Al_Si substitutional defect at the Σ11 (113) symmetric [1-10]-tilt grain boundary in fluorite CoSi2, solute replacing Si at 1.5 Å from the GB plane, coverage of 1 atom per 0.94 nm²
functional: r2SCAN
remark: not checked against measurements
segregation energy E_seg (zero: solute substituting in bulk CoSi2, negative: bound): -0.64 eV